Computed values

Ag2HfCl6 (P-31c) was studied in r2SCAN+rVV10, where its E_form equals -1.51 eV per atom.
BaPt5Pb3 (Cmcm) was studied in r2SCAN, where its volume per atom equals 23.3 Å^3/atom.